First-principles data

| Crystal | Symmetry | Case | Theory | Remark | Result |
|---|---|---|---|---|---|
| BiSbTe3 | P2/m | Re on Sb's site, an ordered alloy | hybrid DFT (HSE06) | an unsure finite-size correction; spin-orbit coupling matters here, and is left out; less sure for a partly filled d or f shell; this method missed its lab check | E(+/0) - E_VBM 0.46 eV; E_CBM - E(+/0) 0.18 eV |
| P21/c ZrO₂ with 6.25% of the cations replaced by Ca and 12.5% by Ta | - | stress-free, Zr₂₆Ta₄Ca₂O₆₄ SQS supercell, one configuration | DFT (PBEsol) | not checked against measurements | energy relative to the polar orthorhombic Pca2_1 phase -63.3 meV per formula unit |
| pristine W(110) | - | ordered monolayer of the carboxylic acid C8H8O2 (R-COOH → RCOO* + ½ H2, R = benzyl), coverage 4.04 molecules nm⁻², 2 per surface cell | rev-vdW-DF2 | this kind of calculation missed its lab check; such tilts were far too large | mean chain tilt from the substrate normal 65.5 degrees |
| CH₃OH* → CH₃O* + H* on acac-precovered Ru(101̄5) (1.8 acac/nm²) | - | 1.69 nm² cell, acac: acetylacetonate | harmonic transition-state theory on RPBE//rev-vdW-DF2 | the barrier may be too high, as the path starts above the reactants' lowest state | base-10 logarithm of the forward reaction rate constant in s⁻¹ at 200 °C 5.7; base-10 logarithm of the forward reaction rate constant in s⁻¹ at 300 °C 7.0; base-10 logarithm of the forward reaction rate constant in s⁻¹ at 400 °C 8.0; lg(k_rev/s⁻¹) at 300 °C, site-normalised, unit coverages 1.3 |
| hafnon (HfSiO₄) | - | Sb atom occupying a Hf lattice site, spin state with total moment 0 μB for defect charge -3 and 1 μB for defect charge -4 | DD-r²SCAN | one charge is never the lowest (negative U); such barriers missed their lab check, and real ones can be far lower | height of the crossing point above the initial-state minimum in the configuration coordinate diagram, electron capture at q = -3 0.01 eV; electron capture barrier from Marcus theory (initial charge state -3) 0.02 eV |
| TS1 for Si-O hydrolysis of Si(OH)₂F-OSi(OH)₃ (SiO₂ cluster model) in water | - | no further explicit waters, etchant at 1 mol/L, associative path; at this point: Si-O forms | B3LYP-D4/C-PCM | - | Si–O(leaving group) distance 1.631 Å; magnitude of the imaginary vibrational frequency 150 cm^-1; d(Si–O) of the forming bond 2.265 Å; entering group–reaction centre–leaving group angle 85 degrees |
| GaN | - | As atom occupying a N lattice site next to a Ca atom occupying a Ga lattice site, charge 0, spin 1/2, about C3v symmetry, nucleus: Ga with 4 N at 1.96 to 1.97 Å, 3.12 Å from the atom with the most spin | PBEsol on HSE06 geometries | the isotropic part lacks core polarization | ⁶⁹Ga isotropic hyperfine coupling -1.62 MHz; b(⁶⁹Ga) (axial hf term, A∥ = a + 2b) 0.58 MHz |
| the reaction SiH3Cl* → SiH2Cl* + H* on Si-terminated tetragonal WSi2(112) precovered with 16.9 F per nm² | - | 1.24 nm² cell | RPBE//rev-vdW-DF2 | the surface itself rearranges; the layer has a lower arrangement that the search missed; the barrier may be too high, as the path starts above the reactants' lowest state; the layer rearranges into a higher form than its reference, and a lower one may exist; may include a further rebuilding of the surface; the reactant is unbound in this method, so this means little | reaction barrier measured from the adsorbed reactant 3.26 eV |
| HF-mediated Ge–Si bond scission in the SiGe model cluster GeH₂(SiH₃)-SiH₃ in water | - | no added explicit waters, c(etchant) = 1 mol dm⁻³, adduct-free direct pathway | B3LYP-D4/C-PCM | this method missed its lab check; ωB97M-V's barriers for Ge and SiGe are far above those from measured etch rates | free-energy increase ΔG at 25 °C between the two states identified by ωB97M-V as setting the barrier 185.3 kJ mol⁻¹ |
| amorphous SiO2 on amorphous InGaZnO4 | - | O vacancy with added N (charge 0; spin moment 1 μB; 1.3 Å into the amorphous InGaZnO4 from the interface; nearest its centre are N at 0.0 Å, Ga at 1.9 Å and In at 2.2 Å) in a stack | PBEsol on HSE06 geometries | atoms' shifts narrowly missed their lab check; one small model of the interface | change in initial-state O 1s binding energy caused by the defect at one atom 3.4 Å from its centre 0.06 eV; change in initial-state Zn 2p binding energy caused by the defect at one atom 3.5 Å from its centre 0.09 eV |
| Al₃V | I4/mmm, No. 139 | C interstitial defect next to the Al vacancy, Al vacancy on the 4d site, D0_22 structure | DFT (r2SCAN) | not checked against measurements | ΔEf relative to the most stable C site (Al-rich limit set by E_f = 0 for a native defect) 1.86 eV; ΔEf relative to the most stable C site (V-rich limit set by E_f = 0 for a native defect) 1.06 eV; defect formation energy relative to the lowest-energy C site, with chemical potentials halfway between their extremes 1.46 eV |
| pristine Cu(100) | - | Cl atom (in Cl2HSi; bonded to Si, and to Cu of the surface) of reacted SiHCl3 (split into Cl2HSi (on Cu) and Cl (on Cu)), adsorption density 0.99 nm⁻² | r²SCAN ΔSCF on r²SCAN+rVV10 geometries | not checked against measurements; other products may be lower | Cl 2p3/2 binding energy shift relative to Cl bonded to Si in gas-phase SiHCl₃ (work function of the adsorbate-free surface added) -3.04 eV; Cl 2p3/2 BE shift, initial-state part (adsorbate-free surface WF added, reference: Cl bonded to Si in gas-phase SiHCl₃) -0.03 eV; electronic relaxation part of the work-function-corrected chlorine 2p3/2 XPS shift vs. Cl attached to Si in SiHCl₃ vapour (Φ of the adsorbate-free surface added) -3.01 eV |
| splitting of adsorbed MoF₅ into adsorbed MoF₄ and one fluorine adatom on Si-terminated Mo₃Si(110) with silicon predeposited at an areal density of 17.7 atoms/nm² | - | 1.35 nm² of surface per periodic cell | rev-vdW-DF2 | this method puts whole depositions too far uphill; the surface itself rearranges; the search may have missed a lower arrangement of the layer | reaction energy at infinite separation of the adsorbed species -0.53 eV |
| intermediate in the aqueous cleavage of the Si-Si bond of Si(OH)3-SiH2CH3 (a cluster model of carbon-doped silicon) by HF | - | 3 further explicit waters, etchant at 1 mol/L, associative path; at this point: adduct | ωB97M-V/SMD//B3LYP-D4 | - | Wiberg bond index of the Si–Si bond to the leaving group 0.88; IAO charge on the central Si atom 1.54 e; charge of the departing Si atom in the intrinsic atomic orbital basis 0.52 e; new-bond Si–F Wiberg index 0.43 |
| lone chromium adatom on a hexagonal BN monolayer | - | - | r²SCAN+rVV10 | - | nearest N neighbor distance in the transition-state geometry of the most favorable hop 2.99 Å; height above the topmost atom of the clean surface at the saddle point of the lowest-barrier hop 2.70 Å; Bader charge at the saddle point of the lowest-barrier hop 0.10 e; absolute Hirshfeld spin moment of the adatom at the saddle point of the easiest hop 5.67 μ_B |
| Y-doped wurtzite AlN with Y on 33.3% of cation sites | - | ε = +2% (biaxial), (0001) film, Al₃₂Y₁₆N₄₈ SQS supercell, collective wurtzite-to-wurtzite inversion via the layered-hexagonal geometry | DFT-LDA | not checked against measurements | ΔEsw (switching barrier) 201.6 meV per formula unit; relative energy of the reversed state (initial state = 0, dopants not redistributed) 0.8 meV per formula unit |
| gas-phase abstraction Al(CH3CH(CH3)O)(CH3)2 + O → Al(CH3CH(CH3)O)(CH2)(CH3) + OH | - | - | ωB97M-V//ωB97X-D3(BJ) | - | Eckart tunneling correction factor for the highest transition state at 100 °C 1; Eckart tunneling correction factor for the highest transition state at 200 °C 1; Eckart tunneling correction factor for the highest transition state at 300 °C 1; Eckart tunneling correction factor for the highest transition state at 400 °C 1 |
| ordered Mg₀.₅Zn₀.₅O | Pmc2₁, No. 26 | In atom occupying a Mg lattice site, atomically ordered alloy | DFT (r2SCAN) | - | QTAIM charge of the In atom with the defect in the +1 charge state 1.84 e |
| α-cristobalite SiO2(101) with 4.9 single silanols per nm² | - | reaction O-Ti(OEt)3* + H → O-Ti(OEt)2* + EtOH (ligand's removal by a hydrogen atom; following O-H* + Ti(OEt)4 → O-Ti(OEt)3* + EtOH; the grafted Ti is bonded to one O of the surface), 1.63 nm² cell | r²SCAN+rVV10 | not checked against measurements | binding energy of the reactant to the surface (negative if bound) -0.09 eV; reaction energy with reactants and products at infinite separation -0.18 eV; pre-desorption reaction energy E_rxn (vs. separated reactants) -0.91 eV; ΔE_des (gaseous product) 0.73 eV |
| fluorite CaF₂ | - | Na atom occupying a Ca lattice site next to the F vacancy, lowest-energy configuration for each charge state | DD-r²SCAN | the supercell may bias an open shell's anisotropy; not checked against measurements | slope of defect formation energy vs. (001) biaxial tensile strain, charge state -1, Fermi level at VBM -42 meV/%; strain derivative of the defect formation energy for uniaxial stress along [110] (tensile strain positive), charge state -1, EF at the VBM, minimum over defect orientations -12 meV/%; formation energy change per unit tensile strain under [110] uniaxial stress, highest value over orientations, q = -1, EF at the valence band maximum -12 meV/% |
| Sb-doped ZnTe (F-43m, 6.25% of Te sites substituted, 1.1×10²¹ cm⁻³) | - | ordered neutral dopants, r2SCAN+rVV10 lattice parameters of the pristine host, spin-orbit coupling neglected | DFT (r2SCAN) | not checked against measurements | mean energy of the Sb p level in the valence band relative to the VBM -0.66 eV; bottom of the Sb p level in the valence band (above the valence band edge) -0.93 eV; maximum energy of the Sb p level in the valence band, relative to the valence band maximum -0.33 eV; filling of the valence-band Sb p level 100 %; share on Sb of the Sb p level in the valence band 31 % |
| PtAl₂ | Fm3̄m, No. 225 | La in solid solution, chemical-potential range limited by precipitation of the pure elements or by vacancies forming spontaneously, without other compounds as competing phases | PBEsol on r²SCAN geometries | the same calculation in r2SCAN missed its lab check; may not be converged with the cell's size; this route is in doubt | activation energy for Al-vacancy-mediated diffusion at equilibrium under Pt-rich conditions, referenced to the most stable site 1.13 eV; activation energy for Al-vacancy-mediated diffusion at equilibrium under Al-rich conditions, referenced to the most stable site 3.02 eV |
| surface step HCl* + O* → OH* + Cl* over Al-terminated Ni₂Al₃(101̄1) | - | - | r²SCAN+rVV10//rev-vdW-DF2 | not checked against measurements | reaction energy at infinite separation of the adsorbed species -1.57 eV |
| [Co(C₃H₄N₂)₂(OH)(H₂O)₃]⁺(aq) | - | octahedral, quartet, ligand bound by 2 ring N, protonated at ring N ×2; ligand, in any protonation state: pyrazole | ωB97M-V/SMD//B3LYP-D4 with 12 explicit outer waters | - | net intrinsic atomic orbital charge of the outer-sphere water molecules 0.17 e |
| CH₃CH₂CH surface species on a Mo₅Si₃(110) slab with silicon termination | - | - | rev-vdW-DF2 | - | shortest C-Si distance (adsorbate C, surface Si) 1.93 Å; carbon–hydrogen bond length in the adsorbate 1.10 Å; C–C bond length in the adsorbate 1.53 Å |
| hexagonal SiC (4H, P6₃mc) with 1.3×10²¹ Zn atoms/cm³ occupying 2.78% of the Si positions | - | periodic neutral dopants, site beside 4 C (hexagonal), r2SCAN lattice of the undoped material, dopant site symmetry 3m | DFT (r2SCAN) | not checked against measurements; another form is close in energy, and other methods may prefer it | mean linear strain ε_lin if the fixed-cell constraint were released 0.210 %; strain along the c axis if the cell were allowed to relax 0.239 %; lattice strain perpendicular to the c axis upon cell relaxation 0.196 %; fractional lattice constant change divided by dopant number density 1.56 Å3; calculated change in Eg due only to the lattice strain from the dopants -0.002 eV |
| m-HfO₂ | - | Ba atom occupying a Hf lattice site next to the O vacancy, charge -3, spin 1/2, on the O site with 3 Hf at a mean 2.08 Å, about C1 symmetry, nucleus: O with 3 Hf at 2.06 to 2.11 Å, 3.69 Å from the atom with the most spin | PBEsol on HSE06 geometries | - | isotropic ¹⁷O HFCC -21.5 MHz; anisotropic ¹⁷O hyperfine coupling constant b (A∥ = a + 2b) -4.05 MHz; quadrupolar coupling constant χ of oxygen-17 1.05 MHz; atomic spin population (Voronoi partitioning) 0.067 electrons |
| Ta | Im3̄m, No. 229 | Fe diffusion via vacancies, on the Ta sublattice, in a pair with one Ta vacancy | PBEsol on r²SCAN geometries | - | local magnetic moment on Fe in the most stable configuration 0 μ_B |
| interstitial O near the interface of SiO2 on Si0.5Ge0.5(001) strained to Si | - | 1.7 Å into the Si0.5Ge0.5 from interface 1, bonded to 2 Si at charge 0, bonded to 3 Si at charge -2 | hybrid DFT (HSE06) | one site in one model; its depth differs with its charge | total spin moment in charge state -1 1 μ_B; d(O–Si), shortest bond of the O atom, q = -1 1.679 Å; intrinsic atomic orbital charge, O atom, q = -1 -0.96 e; largest Hirshfeld-projected spin on any one atom, an Ge atom, charge state -1 0.25 μ_B |
| pristine Ir(111) | - | ordered monolayer of the alkyne C12H5F17 (R-C≡CH → RCC* + ½ H2, R = 1H,1H,2H,2H-perfluorodecyl) | r²SCAN+rVV10 on rev-vdW-DF2 geometries | not checked against measurements; a thicker slab probably binds a little more strongly; a small difference, which magnifies errors | differential reaction energy per molecule from 2.24 to 2.62 molecules/nm² (negative = favorable) -3.4 eV; differential reaction energy per molecule from 2.62 to 3.14 molecules/nm² (negative = favorable) -2.9 eV |
| H_i in the interfacial region of HfO₂ on Ge(001) | - | 7.0 Å into the Ge from interface 1, the upper (001) face of Ge against HfO₂, bonded to 2 Ge at charge +1, bonded to 1 Ge at charge -1 | HISS | one site in one model; a metastable level in HSE06; the same calculation in HSE06 missed its lab check | ε(+1/0) − E_VBM, Ge 0.71 eV; ε(0/-1) − E_VBM, Ge 0.45 eV |
| gas-phase conversion of SiH(CH₃)₃ to Si(CH₃)₃(SCH₃) via protonolysis by CH₃SH with release of H₂ | - | - | r²SCAN-D4//ωB97X-D3(BJ) | the same calculation in ωB97M-V missed its lab check on activation energies | activation enthalpy at 298 K relative to the separated reactants on the singlet surface 159.2 kJ mol⁻¹ |